DFT results

When the reaction Ru(PhEt)(Et-chd) → Ru(PhEt)* + Et-chd* (Ru(PhEt)(Et-chd) = (1-ethyl-1,4-cyclohexadiene)(ethylbenzene)ruthenium) at a full inhibitor layer of acetylacetone (enol) (bound by Hacac → C5H7O2* + ½ H2; 2.7 per nm²) on clean Cu(111) (1.48 nm² supercell, gas pressure 10 Pa) is calculated with transition-state theory on optB88-vdW//r2SCAN+rVV10 (remark: not checked against measurements; a by-product's leaving isn't counted; a spectator ligand has slipped on or left its metal; an unconfirmed saddle; the inhibitors move aside, over an unknown barrier; with estimated vibrations), the log10 of the site-normalized net reaction rate in s⁻¹ at 150 °C, with competing channels neglected is -18.4, the log10 of the site-normalized net reaction rate in s⁻¹ at 250 °C, with competing channels neglected is -14.8 and the log10 of the site-normalized net reaction rate in s⁻¹ at 350 °C, with competing channels neglected is -12.3.
We ran r2SCAN+rVV10 on H2 adsorbed on a full inhibitor layer of butyl(dimethylamino)dimethylsilane (bound by SiMe2(nBu)(NMe2) + H* → SiC6H15* + C2H7N; 2.7 per nm²) on a-Al2O3 with a surface OH coverage of 7.2 per nm² (1.11 nm² supercell) (remark: this method missed its lab check on layers' densities and losses; one patch of a glass that a learned potential made; the slab has a lower form) and found that its adsorption energy for molecular (undissociated) adsorption, negative if favourable is -0.09 eV.
When HfCl4 adsorbed on a full inhibitor layer of ethanol (bound by EtOH → C2H5O* + ½ H2; 7.8 per nm²) on pristine cubic TaN(100), distorted (1.54 nm² supercell, gas pressure 10 Pa) is calculated with transition-state theory on rev-vdW-DF2//r2SCAN+rVV10 (remark: not checked against measurements; its electronic state is in doubt; the ideal slab's distortion is peculiar to this cell; with estimated vibrations), the lg θ_eq for molecular adsorption at 250 °C, with no reactions considered is -10.4.
We ran rev-vdW-DF2//r2SCAN+rVV10 on the reaction MoOCl4 → MoOCl4(Cl)* (in which the surface's Si-Cl bond parts, with what it took from the surface in brackets) on α-cristobalite SiO2(101) with 4.9 Cl per nm² (1.63 nm² cell) (remark: not checked against measurements) and found that its energy of the adsorbed products relative to the separated reactants is -0.15 eV.
We ran transition-state theory on ωB97M-V//r2SCAN+rVV10 on the reaction C8H17S* + H2O → OctSH + OH* at a full inhibitor layer of 1-octanethiol (bound by OctSH + OH* → C8H17S* + H2O; 4.2 per nm²) on a-HfO2 with a surface OH coverage of 6.7 per nm² (1.19 nm² supercell, gas pressure 10 Pa) (remark: r2SCAN+rVV10 missed its lab check on layers' densities and losses; one patch of a glass that a learned potential made; the loss may only thin the layer) and found that its log10 of the site-normalized net reaction rate in s⁻¹ at 150 °C, with competing channels neglected is -1.8, its log10 of the site-normalized net reaction rate in s⁻¹ at 250 °C, with competing channels neglected is 2.2, its log10 of the site-normalized net reaction rate in s⁻¹ at 350 °C, with competing channels neglected is 2.2 and its log10 of the site-normalized net reaction rate in s⁻¹ at 450 °C, with competing channels neglected is 2.0.
We ran optB88-vdW//r2SCAN+rVV10 on the reaction N-H* + Ru(EtCp)(NC4H4) → N-Ru(EtCp)* + pyrrole (Ru(EtCp)(NC4H4) = (ethylcyclopentadienyl)(pyrrolyl)ruthenium) on amorphous Si3N4 film surface with NH2 and NH site densities of 4.3 and 4.3 nm⁻², respectively (1.16 nm² supercell) (remark: not checked against measurements; its edge-sharing tetrahedra may be unusually reactive; one patch of a glass that a learned potential made; the slab has a lower form) and found that its reaction energy from the separated reactants to the separated products, with the surface annealed is 0.47 eV.
We ran transition-state theory on rev-vdW-DF2//r2SCAN+rVV10 on the reaction Ru(PhEt)(Et-chd) → Ru(PhEt)* + Et-chd (with further changes of bonds; Ru(PhEt)(Et-chd) = (1-ethyl-1,4-cyclohexadiene)(ethylbenzene)ruthenium) on TiN(111), with a full layer of O in the places of the next N, and H on one O in three (0.93 nm² cell, gas at 10 Pa) (remark: this method missed its lab check on sticking probabilities; crowded by its periodic images; from a constrained structure, not a true saddle; other bonds change too; with estimated vibrations) and found that its log10 of the site-normalized net reaction rate in s⁻¹ at 150 °C, with competing channels neglected is -7.1, its log10 of the site-normalized net reaction rate in s⁻¹ at 250 °C, with competing channels neglected is -6.6, its log10 of the site-normalized net reaction rate in s⁻¹ at 350 °C, with competing channels neglected is -6.2 and its log10 of the site-normalized net reaction rate in s⁻¹ at 450 °C, with competing channels neglected is -5.8.
We ran r2SCAN+rVV10 on dicarbonyl(cyclopentadienyl)(ethyl)ruthenium adsorbed on clean Co(0001) (0.84 nm² supercell) and found that its dipole moment change per cell upon adsorption (positive end outward = positive) is 0.60 e Å, its work function change ΔΦ on adsorption is -1.29 eV, its zero-point energy (ZPE) contribution to the adsorption energy is -0.05 eV and its harmonic-limit adsorption entropy at 250 °C, 1 bar is -221 J/(mol K).
We ran transition-state theory on optB88-vdW//r2SCAN+rVV10 on the reaction Ru(acac)2(CO)2 → Ru(acac)2(CO)* + CO* (Ru(acac)2(CO)2 = bis(acetylacetonato)dicarbonylruthenium) at a full inhibitor layer of acetic acid (bound by AcOH → C2H3O2* + ½ H2; 7.6 per nm²) on clean Ru(0001) (1.57 nm² supercell, gas pressure 10 Pa) (remark: not checked against measurements; from a constrained structure, not a true saddle; its electronic state is in doubt; the final products' energy is unknown; the inhibitors move aside, over an unknown barrier; with estimated vibrations) and found that its log10 of the site-normalized net reaction rate in s⁻¹ at 150 °C, with competing channels neglected is -64.3, its log10 of the site-normalized net reaction rate in s⁻¹ at 250 °C, with competing channels neglected is -52.7 and its log10 of the site-normalized net reaction rate in s⁻¹ at 350 °C, with competing channels neglected is -44.7.
When the reaction N-H* + HfCl4 → N-HfCl3* + HCl on Si(100)-(2×1) surface with one NH2 and one H per dimer and all NH2 groups aligned on one side of the row (1.18 nm² supercell, gas pressure 10 Pa) is calculated with transition-state theory on rev-vdW-DF2//r2SCAN+rVV10 (remark: this method missed its lab check on sticking probabilities; with estimated vibrations), the log10 k_fwd (k_fwd in s⁻¹, adsorbed reactant) at 250 °C is 3.9.
We ran transition-state theory on optB88-vdW//r2SCAN+rVV10 on the reaction Ru(EtCp)2 → C14H17Ru* + H* (by C-H scission; Ru(EtCp)2 = bis(ethylcyclopentadienyl)ruthenium) at a full inhibitor layer of bis(dimethylamino)dimethylsilane (bound by SiMe2(NMe2)2 + H* → SiC4H12N* + C2H7N; 2.0 per nm²), less one molecule per cell, on model native oxide of Mo: a-MoO3, 4.1 OH nm⁻² (1.46 nm² supercell, gas pressure 10 Pa) (remark: not checked against measurements; from a constrained structure, not a true saddle; one patch of a glass that a learned potential made; the adsorbed precursor is ionized, so this holds only at about one per cell; with estimated vibrations) and found that its Arrhenius parameter E_a for the rate constant from the adsorbed state at 250 °C is 1.42 eV, its log10 k_fwd (k_fwd in s⁻¹, adsorbed reactant) at 250 °C is -0.1 and its log10 of the site-normalised forward rate (s⁻¹) at 250 °C, reverse step neglected is -2.7.
We ran transition-state theory on r2SCAN+rVV10 on tetrakis(dimethylamido)zirconium adsorbed on a full inhibitor layer of aniline (bound by aniline → C6H6N* + ½ H2; 2.7 per nm²) on bare W(110) (1.48 nm² cell, gas at 10 Pa) (remark: not checked against measurements; with estimated vibrations) and found that its lg θ_eq for molecular adsorption at 250 °C, with no reactions considered is -6.2.
We ran transition-state theory on optB88-vdW//r2SCAN+rVV10 on the reaction C4H9S* → C4H8 + SH* at a full inhibitor layer of butanethiol (bound by BuSH → C4H9S* + H*; 4.4 per nm²) on NiSi(010) without adsorbates, in the Pnma convention that takes b as the shortest axis (1.13 nm² supercell) (remark: r2SCAN+rVV10 missed its lab check on layers' densities and losses; the slab has a lower form; with estimated vibrations) and found that its Arrhenius E_a,fwd at 250 °C is 1.28 eV, its log10 of the forward rate constant in s⁻¹ at 250 °C is 1.2, its common logarithm of the rate coefficient for the reverse process (per second) at 250 °C is 8.8, its Arrhenius activation energy for desorption of the gaseous product at 250 °C is 0.66 eV and its log10 k in s⁻¹ for the product desorption step at 250 °C is 10.8.
When Si(NCO)4 adsorbed on a full inhibitor layer of aniline (bound by aniline → C6H6N* + ½ H2; 2.6 per nm²), less one molecule per cell, on bare Mo(110) (1.54 nm² cell) is calculated with r2SCAN+rVV10, the closest N···Mo contact, N of the molecule to Mo of the surface is 2.26 Å, the closest C···Mo contact, C of the molecule to Mo of the surface is 2.10 Å, the elevation of the precursor's Si above the highest non-hydrogen atom of the undisturbed layer is 1.1 Å and the total Bader charge of the adsorbed molecule is -1.46 e.
We ran transition-state theory on r2SCAN+rVV10 on the reaction MoO2Cl2 → MoO2Cl* + Cl* at a full inhibitor layer of acetic acid (bound by AcOH → C2H3O2* + ½ H2; 7.2 per nm²) on clean Pt(111) (1.67 nm² supercell, gas pressure 10 Pa) (remark: not checked against measurements; an inhibitor lifts off the surface, over an unknown barrier; from a constrained structure, not a true saddle; includes a rearrangement of the surface; the inhibitors move aside, over an unknown barrier; the product can fall back, so it assumes a further step that takes 1 s; the top may be a constrained point on the way into the layer; with estimated vibrations) and found that its log10 of the site-normalized net reaction rate in s⁻¹ at 250 °C, with competing channels neglected is -7.3, its log10 of the site-normalized net reaction rate in s⁻¹ at 400 °C, with competing channels neglected is -8.6 and its log10 of the site-normalized net reaction rate in s⁻¹ at 550 °C, with competing channels neglected is -9.3.
We ran transition-state theory on ωB97M-V//r2SCAN+rVV10 on MoO2Cl2 adsorbed on hydroxylated (0001) surface of hexagonal La2O3 with 10.0 OH groups per nm² (1.20 nm² supercell, gas pressure 10 Pa) (remark: not checked against measurements; includes a surface proton's move; the slab has a lower form; the surface has many forms, and lower ones may exist) and found that its lg θ_eq for molecular adsorption at 250 °C, with no reactions considered is 0.0.